DFT results

Q: What does HSE give for Y2PdGa(110) surface in No. 225 (film thickness 9.9 Å)?
A: The calculated band gap E_g is 0.00 eV.

Task: estimate the HSE result for RbMoCl6 in No. 166.
Answer: calculated band gap E_g 1.36 eV